La2Y2NiBi3S in No. 160
functional: r2SCAN+rVV10
magnetic moment: 0.00 μB per atom

CsScTe2 in No. 140
functional: r2SCAN+rVV10
magnetic moment: 0.00 μB per atom

TaPtAl in F-43m
functional: r²SCAN
magnetic moment: 0.00 μB per atom

(NH4)2C4O4 in C2/m
functional: r2SCAN+rVV10
magnetic moment: 0.00 μB per atom

BePdCl6 in No. 1
functional: r²SCAN
magnetic moment: 0.00 μB per atom

Cs2LiWAsSe3 in Cc
functional: r²SCAN
magnetic moment: 0.00 μB per atom

Cr2CoB2 in No. 127
functional: r²SCAN
magnetic moment: 0.93 μB per atom

Y7Ir6 in No. 166
functional: r²SCAN
magnetic moment: 0.00 μB per atom

Ca2Pd3O5 in P42/nmc
functional: r²SCAN
magnetic moment: 0.00 μB per atom

MgSnP2 in I-42d
functional: r²SCAN
magnetic moment: 0.00 μB per atom

VP2O6 in No. 15
functional: r2SCAN+U
magnetic moment: 0.00 μB per atom

RbLiCN2 in P4/nmm
functional: r2SCAN+rVV10
magnetic moment: 0.00 μB per atom

Cs2HfI6 in Fm-3m
functional: r2SCAN+rVV10
magnetic moment: 0.00 μB per atom

Be3N2 in P63/mmc
functional: r²SCAN
magnetic moment: 0.00 μB per atom

PbZn8Sn3O16 in No. 3
functional: r2SCAN+rVV10
magnetic moment: 0.00 μB per atom

NaPO3NH3 (monosodium phosphoramidate) in No. 148
functional: r2SCAN+rVV10
magnetic moment: 0.00 μB per atom

MgZrO3 in R-3
functional: r²SCAN
magnetic moment: 0.00 μB per atom

YAl2C2 in No. 194
functional: r²SCAN
magnetic moment: 0.00 μB per atom

NaY4Th3As6Te2 in No. 166
functional: r²SCAN
magnetic moment: 0.00 μB per atom

LiInSeS in No. 33
functional: r2SCAN+rVV10
magnetic moment: 0.00 μB per atom

K2Ba5Nb8O26 in No. 71
functional: r²SCAN
magnetic moment: 0.00 μB per atom

La7Mg5Hf3TaO24 in P1
functional: revTPSS
magnetic moment: 0.00 μB per atom

YScGa in No. 139
functional: r²SCAN
magnetic moment: 0.00 μB per atom

Cu2NS4 in No. 10
functional: r2SCAN+rVV10
magnetic moment: 0.00 μB per atom